PBEsol on r2SCAN geometries predicts that Ir solute atom at an Ru lattice site near the I1 SF on (0001) of ruthenium in No. 194 (remark: not checked against measurements) has a segregation energy (on the site nearest the fault plane, negative if bound) of -0.079 eV.